First-principles data

substitutional Br at the Zr site 4.6 Å below the Si-terminated ZrSi2(021) surface, axes c < a < b, Br relaxes off the site
functional: r2SCAN+rVV10 on rescaled rev-vdW-DF2 geometries
remark: the same calculation in rev-vdW-DF2 missed its lab check on pure metals; a host atom moved far off its site
substitution energy of Br for Zr (Br referenced to gas-phase HBr minus ½ H2, Zr to solid Zr): 5.77 eV

amorphous Ta2O5 with 4.7 OH/nm², reaction [C2H3O2]H* + Hf(NMe2)4 → [C2H3O2]Hf(NMe2)3* + HNMe2 (Hf(NMe2)4 = tetrakis(dimethylamido)hafnium) at a full inhibitor layer of acetic acid (bound by AcOH + OH* → C2H3O2* + H2O; 3.9 per nm²), 1.27 nm² supercell, gas pressure 10 Pa
functional: transition-state theory on r2SCAN+rVV10
remark: not checked against measurements; an upper limit; one patch of a glass that a learned potential made; the slab has a lower form; with estimated vibrations
Arrhenius activation energy for product desorption into the gas phase at 250 °C: 0.56 eV
lg(A/s⁻¹), desorption of the gaseous product, T = 250 °C: 18.3
log10(k_des/s⁻¹) of the gaseous product at 250 °C: 12.8
log10 of the reactive sticking probability at 250 °C: 0.0

(0001)-oriented wurtzite Al0.67Sc0.33N between shorted (111)-oriented aluminum electrodes, single-domain film of 10 cation layers, minority cations ordered in zigzag chains, sharp interfaces, fcc Al electrodes strained to the film lattice
functional: r2SCAN+rVV10
remark: this method missed its lab check; an electrode reconstructed; includes any change in the interface's bonding
change in electron Schottky barrier height on polarization reversal (P away from minus toward the electrode): -0.17 eV
n-type Schottky barrier shift for P away from the electrode relative to P toward it, rescaled to a thick ferroelectric layer: -0.16 eV
effective charge-screening length l_eff: -0.007 Å

adsorbed Ni(CH3CH(CH3)NC(CH2)NCH(CH3)CH3) fragment on the Si-terminated (111) facet of NiSi2
functional: r2SCAN+rVV10//rev-vdW-DF2
remark: the same calculation in rev-vdW-DF2 missed its lab check
formation energy ΔEf with respect to solid nickel and gaseous CH4, NH3 and H2: 6.46 eV

Mo (space group Im-3m), Ta on Mo's site at the 1/2⟨111⟩ edge dislocation, Burgers vector 1/2⟨111⟩, line along ⟨112⟩, glide plane (110), one defect per 7.7 Å of line
functional: GGA-PBEsol
Ta nearest-neighbour distance at the dislocation core: 2.7 Å
Löwdin atomic charge of Ta at the dislocation core: 0.10 e
distance of the lowest-energy site from the dislocation core centre: 1.7 Å
excess Voronoi volume of the lowest-energy site, evaluated in the undecorated dislocation core: 15.5 %

the gas-phase protolysis Ru(C2H5)Cp(CO)2 + HCOOH → Ru(C2H5)(HCOO)(CO)2 + CpH
functional: transition-state theory with Eckart tunneling on PW6B95-D3(BJ)//ωB97X-D3(BJ) (ωB97X-V for some structures)
remark: the same calculation in ωB97M-V missed its lab check on rates
log₁₀ of the rate coefficient in cm³ molecule⁻¹ s⁻¹ at 100 °C in the high-pressure limit: -33.5
log₁₀ of the rate coefficient in cm³ molecule⁻¹ s⁻¹ at 200 °C in the high-pressure limit: -29.7
log₁₀ of the rate coefficient in cm³ molecule⁻¹ s⁻¹ at 300 °C in the high-pressure limit: -27.1
log₁₀ of the rate coefficient in cm³ molecule⁻¹ s⁻¹ at 400 °C in the high-pressure limit: -25.3

H interstitial in amorphous In-Ga-O (In:Ga = 1:1), averaged across 9 hydroxyl sites whose O is coordinated to 2 In and 1 Ga
functional: HSE
remark: a learned potential made the glass; not checked against measurements
smallest single-jump barrier for the proton to move to another O, charge +1: 0.63 eV

free-standing 2H-MoTe2 monolayer with Ge at the Mo site
functional: r2SCAN+rVV10
remark: not checked against measurements
formation energy when neutral (from diamond-structure Ge and bcc Mo): 3.19 eV

am-InGaZnO4, Ga atom (bonded to 5 O; 2.60 Å from the defect) at interstitial H (charge -1; as a hydroxyl; nearest metals Ga at 2.4 Å, Ga at 2.6 Å, Zn at 2.9 Å, In at 2.9 Å and Zn at 3.0 Å)
functional: r²SCAN
remark: such values missed their lab check; a learned potential made the glass; it may ionize in a larger cell; metals trap two of the electrons, and in HSE06 such forms are almost never as stable as charge +1; includes a lasting rearrangement of the glass
nuclear quadrupole coupling constant C_Q of ⁷¹Ga: -19.6 MHz
EFG asymmetry parameter η: 0.74

Ga adatom on free-standing 1H-WS2 monolayer with a WS_6 vacancy, one W removed with all six nearest S, in its adsorbed configuration
functional: r2SCAN+rVV10
QTAIM charge of Ga: -0.08 e
Hirshfeld moment on Ga: 0.03 μ_B
total magnetic moment: 1 μ_B
nearest-neighbor Ga–W distance: 2.96 Å

AlN (aluminium nitride), (B_Al + C_N) complex, defect charge of -1
functional: r²SCAN
q_Bader(Al) averaged over 2 atoms 3.2 Å from the defect center: 2.39 e
q_Bader(N) averaged over 4 atoms 3.3 Å from the defect center: -2.41 e
q_Bader(Al) averaged over 2 atoms 3.5 Å from the defect center: 2.40 e

bare Ru(0001) versus amorphous SiO2 with 4.1 OH per nm², initial uptake of tris(dimethylamino)silane with no inhibitor, precursor at 10 Pa
functional: transition-state theory on r2SCAN+rVV10 (no better than guessing on published processes)
remark: this method missed its lab check on sticking probabilities; first steps on ideal surfaces, not a film's selectivity; one patch of a glass that a learned potential made; the slab has a lower form; this approach missed its lab check on selectivity; uptake on Ru(0001) may be too high
log10(R_Ru(0001)/R_SiO2) for uptake at 150 °C: 1.7
log10(R_Ru(0001)/R_SiO2) for uptake at 250 °C: 2.8
log10(R_Ru(0001)/R_SiO2) for uptake at 350 °C: 3.5